DFT results

Calculations on RhCoNiAl₃ (Immm) with GGA-PBEsol yield an average DOS within approximately ±0.4 eV of the Fermi level of 0.515 states/eV per atom, an electron spin polarization in an energy window around EF of 3.64 % and a largest local spin magnetic moment μ_spin of 0.472 μB.